When triclinic Cd₂SnSe₂S₂ [No. 1] is calculated with PET-OMAD-S (machine-learned potential), the vt (polycrystal) is 1.723 km/s and the Debye temperature derived from elastic moduli is 192.3 K.